formula  symmetry  functional  mixing energy relative to Cu2HgSiTe4 and Cu2HgSiS4 in the I-42m structure [meV/atom]
orthorhombic Cu2HgSiTe2S2  Fmm2  GGA-PBEsol  47.27